First-principles data

Crystal; Case; Method; Remark; Result
t-ZrO2 (110) slab in vacuum (P42/nmc, 8 cation layers); indexed on a 3.6 × 3.6 × 5.2 Å cell, bare; r2SCAN+rVV10; "not checked against measurements; it may have no barrier to the lower form; only metastable; the k-mesh can miss a band edge"; electron affinity E_vac − E_C (bulk E_C, avg. of both faces) 3.55 eV
unsupported 8-cation-layer HfO2 (110) slab cleaved from the monoclinic P21/c phase; 2×1 cell, bare; r2SCAN+rVV10; "not checked against measurements; the k-mesh can miss a band edge"; electron affinity E_vac − E_C (bulk E_C, avg. of both faces) 1.64 eV
unsupported 8-cation-layer Hf0.5Zr0.5O2 (-101) slab cleaved from the monoclinic P21/c phase; Hf and Zr in alternate planes, with 1 × (O added as a peroxide) on each face per 35 Å² cell; HSE06 on r2SCAN+rVV10 geometries; "not checked against measurements; the k-mesh can miss a band edge"; "electron affinity (EA) from the bulk conduction band minimum, higher-vacuum-level face 3.74 eV; bulk-based EA of the surface with the lower E_vac 2.48 eV"
substrate-free ultrathin film of anatase-type TiO2 (parent space group I41/amd, (100) orientation, 8 cation layers); bare; one-shot HSE06 on r2SCAN+rVV10 orbitals and geometries; "not checked against measurements; one-shot gaps come out too wide in this compound; the k-mesh can miss a band edge"; "electron affinity χ (two-surface average) 3.94 eV; calculated bandgap (counting any surface states) 4.1 eV"